Compound & Symmetry & System & Theory & Principal component of A(¹⁷O) with the smallest absolute value [MHz] & ¹⁷O HFC principal value A$_{ii}$ (second largest in magnitude) [MHz] & Oxygen-17 hyperfine interaction tensor eigenvalue farthest from zero [MHz] & Core contribution to the ¹⁷O Fermi contact term [MHz] \\
\hline
ordered Hf$_{0.5}$Zr$_{0.5}$O$_2$ & Pc & C–Y complex ($\mathrm{C_{O}}$–$\mathrm{Y_{Zr}}$), polar orthorhombic phase, Hf and Zr in alternate (001) planes, charge +2, spin 1/2, on the O site with 2 Hf and 2 Zr at a mean 2.19 Å, about C1 symmetry, nucleus: O with 1 C at 1.38 Å, 2 Zr at 2.16 to 2.50 Å and 1 Hf at 2.30 Å, 1.38 Å from the atom with the most spin & HSE06 & 5.35 & 6.80 & -42.2 & 11.6 \\